Calculated properties

fluorite-type PtGa₂ (Fm3̄m, #225), r2SCAN structure | LAK | ρ₀ × λ, isotropic constant electron mean free path 8.17 ×10⁻¹⁶ Ω m²
AuTl2 (I4/mcm), r2SCAN structure | r²SCAN + SOC | ρ₀λ product along a (constant mean free path approximation) 15.9 ×10⁻¹⁶ Ω m² | ρ₀λ product along c (constant mean free path approximation) 22.2 ×10⁻¹⁶ Ω m² | product of bulk resistivity and electron mean free path ρ0λ (constant λ, conductivity averaged over directions) 17.6 ×10⁻¹⁶ Ω m²